Computed values

Compound; Space group; System; Functional; Volume [Å³/atom]
Ga3Al2P4Sb; Imm2; +3% biaxial strain in the (001) plane; DFT (PBEsol); 22.4
Al5PAs4; R-3m; +3.6% uniaxial strain along [0001]; DFT (PBEsol); 17.9
Ta3WSeTe7; R3m; -; rev-vdW-DF2; 25.8
LuNbCo4; F-43m; -; DFT (PBEsol); 12.9